DFT results

compound  symmetry  system  method  remark  result
Sr4IrO6  R-3c  P substituting for O, 1 in 24  r2SCAN+D3(BJ)-ATM  -  total magnetic moment per cell 3 μB; maximum atom-resolved spin moment 0.512 μB
Ra₂VNbO₆  I4/mmm, No. 139  radium-site lanthanum, 1 in every 6 substituted  HISS  not the ground state  total magnetic moment per cell 6.95 μB; maximum atom-resolved spin moment 1.894 μB
SnGe5Si8  Cm  neutral Si vacancy (site 4 of 8), 42-atom cell  SCAN  doubtful: the moment doesn't fit the electron count, so bands are partly filled on this k-mesh  total magnetic moment per cell 0.500 μB; maximum atom-resolved spin moment 0.178 μB
Ge₂As₂Te₅  P3̄m1, No. 164  germanium-site molybdenum, 1 in every 8 substituted  DFT-PBEsol  doubtful: the moment doesn't fit the electron count, so bands are partly filled on this k-mesh  total magnetic moment per cell 3.086 μB; maximum atom-resolved spin moment 2.667 μB
MnNiSe₂O₈  P3̄m1, No. 164  neutral selenium vacancy, 36-atom host supercell  SCAN+rVV10  not the ground state; doubtful  total magnetic moment per cell 15 μB; maximum atom-resolved spin moment 3.702 μB
RaMn₂Bi₂  I4/mmm, No. 139  neutral bismuth vacancy, 25-atom host supercell  DFT (r2SCAN)  doubtful: a missing or small moment may come from starting with too little spin, or none  total magnetic moment per cell 0.000 μB
Cs₂Al₂P₂O₉  P1̄, No. 2  neutral phosphorus vacancy, 45-atom host supercell  MS0  -  total magnetic moment per cell 1 μB; maximum atom-resolved spin moment 0.598 μB
CaMoO4  I41/amd  neutral Ca vacancy, 48-atom cell  DFT-PBEsol  -  total magnetic moment per cell 2 μB; maximum atom-resolved spin moment 0.174 μB
Ba2FeNbO6  Fm-3m  Cl substituting for O, 1 in 24  hybrid DFT (HSE06)  not the ground state  total magnetic moment per cell 19 μB; maximum atom-resolved spin moment 4.106 μB
GaAl5P6  R3  neutral Al vacancy (site 2 of 3), 48-atom cell  DFT (r2SCAN)  -  total magnetic moment per cell 3 μB; maximum atom-resolved spin moment 0.359 μB
chalcopyrite CuBS₂  -  copper-site iron, 1 in every 8 substituted  DFT-PBEsol  -  total magnetic moment per cell 3 μB; maximum atom-resolved spin moment 2.439 μB
BeZn₄Te₅  R3m, No. 160  zinc-site bismuth (site 3 of 4), 1 in every 16 substituted  r2SCAN+D3(BJ)  doubtful: the moment doesn't fit the electron count, so bands are partly filled on this k-mesh  total magnetic moment per cell 0.575 μB; maximum atom-resolved spin moment 0.202 μB